First-principles data

At the LDA level, the HfWO₄ (0 1 0) surface [Cmmm] (6.9 Å thick film) (remark: doubtful: it includes the strain energy of another functional's geometry) shows a γ_surf of 1.22 J/m^2.
According to r²SCAN, the zincblende InAs (1 1 0) surface [F4̄3m] (8.8 Å thick film) (remark: doubtful: it includes the strain energy of another functional's geometry) has a γ_surf of 0.56 J/m^2. In the lab, it shows a surface energy of 0.43 J/m² (single crystal, (110) face, indentation).
According to GGA-PBEsol, the (11-20) surface of Al3P2As [P3m1] (3.9 Å film) has a γ_surf of 0.75 J/m^2.
At the PBE+U level, the Zr₂RuFeSe₂ (112̄0) surface [R3m] (8.4 Å thick film) (remark: doubtful: it includes the strain energy of another functional's geometry) shows a γ_surf of 1.24 J/m^2.
According to BLYP, the ordered PtGe₀.₅Si₀.₅ (0 1 0) surface [P2₁/m] (7.3 Å thick film) (remark: doubtful: it includes the strain energy of another functional's geometry) has a γ_surf of 0.86 J/m^2.
At the GGA-PBEsol level, the Zn₂NCl (1 0 0) surface [Pna2₁] (9.1 Å thick film) shows a γ_surf of 0.71 J/m^2.
According to RPBE+D3, the AuLiGa (1 1 0) surface [F4̄3m] (14.9 Å thick film) (remark: doubtful: it includes the strain energy of another functional's geometry) has a γ_surf of 0.96 J/m^2.
At the GGA-PBE level, the CsI₃ (0 0 1) surface [Pnma] (10.1 Å thick film) (remark: doubtful: it includes the strain energy of another functional's geometry) shows a γ_surf of 0.06 J/m^2.
At the vdW-DF level, the Lu₂Sc₃N₅ (0 1 0) surface [Immm] (9.2 Å thick film) (remark: doubtful: it includes the strain energy of another functional's geometry) shows a γ_surf of 1.26 J/m^2.
At the GGA-PBE level, the Ba₃Cd₂Sb₄ (0 1 0) surface [C2/m] (4.9 Å thick film) shows a γ_surf of 0.49 J/m^2.
According to PET-OMat-S (machine-learned potential), the ordered TaAs₀.₅P₀.₅ (0 1 0) surface [Imm2] (6.7 Å thick film) has a γ_surf of 2.39 J/m^2.
According to GGA-PBEsol, the CdCoF₄ (0 1 0) surface [Cmmm] (6.9 Å thick film) has a γ_surf of 0.42 J/m^2.
At the PET-MAD-S 1.6 (machine-learned potential) level, the PtCoOSe (112̄0) surface [R3m] (7.7 Å thick film) shows a γ_surf of 0.70 J/m^2.
At the PBE+D3(BJ) level, the (100) surface of orthorhombic ZnGeN2 [Pna21] (11.0 Å film) (remark: doubtful: it includes the strain energy of another functional's geometry) shows a γ_surf of 1.90 J/m^2.
At the GGA-PBE level, the Be₂YN₂Br (112̄0) surface [P6̄m2] (9.4 Å thick film) (remark: doubtful: the cells may differ in a second way, such as a distortion that only some of them made, so their differences needn't come from the stated change) shows a γ_surf of -1.02 J/m^2.
According to GGA-PBEsol, the (010) surface of TaNbAsP [Imm2] (3.4 Å film) (remark: doubtful: it includes the strain energy of another functional's geometry) has a γ_surf of 2.14 J/m^2.
At the PET-OMat-S (machine-learned potential) level, the hcp Ag (112̄0) surface (7.3 Å thick film) shows a γ_surf of 0.84 J/m^2. Experimentally, Ag (Fm-3m) has a mean surface energy of 1.14 J/m² (crystal-vapor).
According to SevenNet-l3i5+D3(BJ) (machine-learned potential), the rutile-type SiO₂ (1 0 0) surface (18.9 Å thick film) has a γ_surf of 1.55 J/m^2. As measured, SiO2 (amorphous) has a mean surface energy of 0.26 J/m² (296 K, total surface energy, anhydrous, heat of solution).
At the RPBE level, the B1 PbSe (1 1 0) surface (6.4 Å thick film) (remark: doubtful: it includes the strain energy of another functional's geometry) shows a γ_surf of 0.37 J/m^2.
According to r²SCAN+D3(BJ), the C14 HfAl₂ (101̄0) surface (9.1 Å thick film) has a γ_surf of 2.12 J/m^2.
According to PBE+D3, the HT-clinoenstatite MgSiO₃ (0 0 1) surface (7.4 Å thick film) (remark: doubtful: it includes the strain energy of another functional's geometry) has a γ_surf of 1.44 J/m^2.
At the GGA-PBEsol level, the (11-20) surface of h-ScN [P63/mmc] (5.5 Å film) shows a γ_surf of 1.56 J/m^2.
At the PW91 level, the Ga₃As₂Sb (0 1 0) surface [Imm2] (12.3 Å thick film) (remark: doubtful: it includes the strain energy of another functional's geometry) shows a γ_surf of 0.58 J/m^2.
According to GGA-PBE, the beta-Ga₂O₃ (1 0 0) surface (18.2 Å thick film) has a γ_surf of 0.46 J/m^2.
According to PBE+D3(BJ), the AgPAsI (1 1 0) surface [Pmm2] (8.2 Å thick film) (remark: doubtful: it includes the strain energy of another functional's geometry) has a γ_surf of 0.22 J/m^2.
At the r²SCAN level, the (110) surface of fluorite-type LuH2 [Fm-3m] (7.0 Å film) (remark: doubtful: it includes the strain energy of another functional's geometry) shows a γ_surf of 1.36 J/m^2.
According to rigid-ion Morse (force field), the orthorhombic perovskite ScAlO₃ (0 0 1) surface (9.9 Å thick film) has a γ_surf of 2.28 J/m^2.
According to PET-OMat-S (machine-learned potential), the Si₃CSn₂ (0 1 0) surface [Imm2] (11.8 Å thick film) has a γ_surf of 0.98 J/m^2.
According to PET-MAD-S 1.6 (machine-learned potential), the LuAuSn (1 1 0) surface [F4̄3m] (11.6 Å thick film) has a γ_surf of 1.37 J/m^2.
According to PET-MAD-S 1.6 (machine-learned potential), the K₂PtC₂ (112̄0) surface [P3̄m1] (7.8 Å thick film) has a γ_surf of 0.47 J/m^2.
According to GGA-PBE, the MnP-type CrP (1 0 0) surface (8.0 Å thick film) (remark: doubtful) has a γ_surf of 2.47 J/m^2.
According to LDA, the tetragonal LaC₂ (0 0 1) surface [I4/mmm] (6.5 Å thick film) (remark: doubtful: it includes the strain energy of another functional's geometry) has a γ_surf of 1.04 J/m^2.